First-principles data

crystal  space group  case  functional  remark  result
(001) Hf2NiC surface  Cmcm, No. 63  6.7 Å thick layer  vdW-DF3-opt2  doubtful: it includes the strain energy of another functional's geometry  surface energy 2.8 J/m2
ordered Hf0.25Zr1.75O  Cm, No. 8  -  MACE-MPA-0 (machine-learned potential)  doubtful  ΔE_mix vs. Pnnm Zr2O and Pnnm Hf2O 9.084 meV per atom
In2Al2NP3  P3m1  (11-20) surface, 7.7 Å film  DFT (r2SCAN)  -  ionization energy 5.6 eV
(100) VCo4Ga3 surface  I4/mmm, No. 139  8.0 Å thick layer  DFT (PBEsol)  -  net spin moment 0.0 μB/atom
tetragonal lead(II) titanate  -  lead-site silicon (Si_Pb), sublattice concentration 1/8  DFT (r2SCAN)  doubtful: the result may have an error that comes from the set-up or the analysis  average distance from the dopant site to its 8 nearest neighbors 2.480 Å
(110) MgSnBi2 surface  I-42d, No. 122  14.2 Å thick layer  rev-vdW-DF2  doubtful: it includes the strain energy of another functional's geometry  surface energy 0.4 J/m2
Sr3Pt4Ge2  C2/m  Ba substituting for Sr (12-fold site), 1 in 9  hybrid DFT (HSE06)  -  energy of substitution 0.1 eV
TaRh3  P63/mmc  (10-10) surface, 9.5 Å film  hybrid DFT (HSE06)  -  E_vac − EF 4.4 eV
Sc2Rh5CuB2  P4/mbm, No. 127  boron-site carbon (C_B), sublattice concentration 1/8  hybrid DFT (HSE06)  -  energy of substitution 2.0 eV
zinc-blende HgSe  F-43m  Sc substituting for Hg, 1 in 16  r2SCAN+rVV10  doubtful  energy of substitution -2.9 eV
InAl5Sb6  Pm, No. 6  neutral antimony vacancy defect (Vac_Sb) (site 6 of 6), calculated in a cell of 48 atoms  DD-r2SCANH  -  calculated widest DOS gap near the Fermi level EF 0.597 eV; calculated energy gap between occupied and unoccupied states 0.597 eV; total spin moment ms of the cell 1 μB; maximum local spin moment 0.089 μB
Mg2PdGa8  P4/mmm  neutral Ga interstitial, 33-atom cell  DFT (PBEsol)  -  density of states within about 0.4 eV of the Fermi energy 0.362 states/eV per atom
AgCuAl2Se4  Amm2  -  optB88-vdW  -  electron effective mass 0.11 m0
alpha-AgVO3  C2/c  (001) surface, 10.6 Å film  DFT (r2SCAN)  -  average distance from each atom to its closest neighbor 1.798 Å; film thickness t from the outermost nuclear positions 10.28 Å; shortest interatomic distance d_min 1.622 Å
Yb3Pt4  R-3, No. 148  neutral platinum vacancy defect (Vac_Pt) (site 2 of 3), Yb-rich limit, 28-atom supercell  DFT (PBEsol)  -  E_form -0.4 eV
8H polytype of cadmium diiodide  P3m1, No. 156  iodine-site tellurium (Te_I) (site 2 of 8), sublattice concentration 1/24  SCAN+rVV10  -  total spin moment ms of the cell 1 μB; maximum local spin moment 0.383 μB